With HSE06, we obtain for AgRhP2O8 (P-1, #2) an electronic density of states near the Fermi level (within about 0.4 eV) of 0.012 states/eV per atom and a largest single-site spin moment (m_max) of 0.583 μB.